Calculated properties

compound  symmetry  functional  remark  result
rhombohedral ordered Cd0.75Zn0.25Te0.25Se0.75  R3m, #160  Stillinger-Weber (force field)  -  Voigt–Reuss–Hill shear modulus 28.78 GPa; modulus of elasticity (Hill average) 73.54 GPa; ω_max(Γ) of the simulation cell 290.7 cm-1; mixing enthalpy with respect to P-43m Cd3ZnTe4 and P-43m Cd3ZnSe4 13.14 meV atom⁻¹; Poisson's ratio from the Hill-averaged bulk and shear moduli 0.278; longitudinal sound velocity vl (polycrystalline) 4.047 km s⁻¹
orthorhombic MnCoNi2  Pmmm, #47  MEAM (force field)  not the ground state  Voigt–Reuss–Hill shear modulus 72.24 GPa; modulus of elasticity (Hill average) 191.4 GPa
trigonal GaAlNP  P3m1, #156  PBEsol  -  Voigt–Reuss–Hill shear modulus 56.43 GPa; modulus of elasticity (Hill average) 145.5 GPa; C11 184.7 GPa; C12 71.53 GPa; C13 74.20 GPa; C33 229.7 GPa
tetragonal WRuN  P4/nmm, #129  PET-OMat-S (machine-learned potential)  -  Voigt–Reuss–Hill shear modulus 139.3 GPa; modulus of elasticity (Hill average) 365.7 GPa; C11 628.9 GPa; C12 216.1 GPa; C13 197.8 GPa; C33 473.9 GPa